Ca2Al2O5 (dicalcium aluminate) [Ima2] by r²SCAN+rVV10 => G-modulus 86 GPa, Young's modulus 219 GPa
HgBeTe2 [I-42d] by HSE06 => total magnetic moment per atom 0.00 μ_B/atom
Pr6IrO12 [R-3] by r2SCAN (remark: 4f moments left out; the magnetic order is undecided) => largest atom-resolved magnetic moment 1.24 Bohr magnetons, μ0M 0.12 T
BaSnSi3O9 [P-6c2], (11-20) surface by r2SCAN => ionization potential (IP) 6.16 eV
CuS2 (copper disulfide) [Pnnm] by r2SCAN => G-modulus 35 GPa, Young's modulus 92 GPa
Sr3VO5F [Cm], no spin by r2SCAN => mean atomic volume 16.5 A^3/atom
forsterite (Mg2SiO4) [Pnma] by r²SCAN+rVV10 => enthalpy of formation -3.13 eV per atom; vs observed: formation enthalpy = -2174 kJ/mol (298 K)
MnTa3S6 [P6322] by r²SCAN+rVV10, with independent particles => k_film(365 nm) 1.26, film refractive index at 365 nm 3.08